Computed values

[PET-MAD-S 1.6 (machine-learned potential)] trigonal Ga₃NPSb (space group P3m1): shear modulus (Hill average) = 28.68 GPa, Young's modulus (Hill average) = 76.40 GPa, elastic constant C11 = 101.8 GPa, elastic constant C12 = 63.12 GPa, elastic constant C13 = 49.39 GPa, elastic constant C33 = 162.2 GPa
[PET-MAD-S 1.6 (machine-learned potential)] orthorhombic PdIrLa₂ (space group Amm2): shear modulus (Hill average) = 18.24 GPa, Young's modulus (Hill average) = 50.46 GPa, Poisson's ratio (Hill average) = 0.383, longitudinal speed of sound in a polycrystal = 3.117 km/s, transverse speed of sound in a polycrystal = 1.356 km/s, elastic Debye temperature = 157.8 K
[rigid-ion Morse (force field)] Sr4SiGeO8 (space group Cmmm): shear modulus (Hill average) = 55.94 GPa, Young's modulus (Hill average) = 147.1 GPa, highest zone-centre vibration of the computed cell = 853.5 cm⁻¹, energy of mixing from Sr2SiO4 and Sr2GeO4 in the I4/mmm structure = -0.624 meV/atom, Poisson's ratio (Hill average) = 0.315, longitudinal speed of sound in a polycrystal = 6.206 km/s
[MACE-MPA-0 (machine-learned potential)] monoclinic Ni₄MnSi₅Ge (space group Cm): shear modulus (Hill average) = 50.76 GPa, Young's modulus (Hill average) = 135.0 GPa, highest zone-centre vibration of the computed cell = 439.1 cm⁻¹, energy of mixing from MnNi4Ge6 and MnNi4Si6 in the I-42m structure = 4.247 meV/atom, Poisson's ratio (Hill average) = 0.330, longitudinal speed of sound in a polycrystal = 6.029 km/s
[PET-MAD-S 1.6 (machine-learned potential)] cubic Hg₄PoTe₃ (space group Pm-3m): shear modulus (Hill average) = 18.38 GPa, Young's modulus (Hill average) = 49.24 GPa, highest zone-centre vibration of the computed cell = 122.4 cm⁻¹, energy of mixing from HgPo and HgTe in the Fm-3m structure = 2.013 meV/atom, Poisson's ratio (Hill average) = 0.339, longitudinal speed of sound in a polycrystal = 2.745 km/s
[PET-MAD-S 1.6 (machine-learned potential)] MgCd2S2Te (space group P3m1): shear modulus (Hill average) = 16.70 GPa, Young's modulus (Hill average) = 45.10 GPa, elastic constant C11 = 76.51 GPa, elastic constant C12 = 37.28 GPa, elastic constant C13 = 35.10 GPa, elastic constant C33 = 84.47 GPa
[PET-OMat-S (machine-learned potential)] Li2BaSrBi2 (space group C2/m): shear modulus (Hill average) = 18.99 GPa, Young's modulus (Hill average) = 45.92 GPa, Poisson's ratio (Hill average) = 0.209, longitudinal speed of sound in a polycrystal = 3.008 km/s, transverse speed of sound in a polycrystal = 1.825 km/s, elastic Debye temperature = 189.3 K
[MACE-MPA-0 (machine-learned potential)] hexagonal ZnMn₄N₃ (space group P6₃/mmc): shear modulus (Hill average) = 97.22 GPa, Young's modulus (Hill average) = 231.4 GPa, elastic constant C11 = 264.9 GPa, elastic constant C12 = 63.81 GPa, elastic constant C13 = 63.40 GPa, elastic constant C33 = 214.6 GPa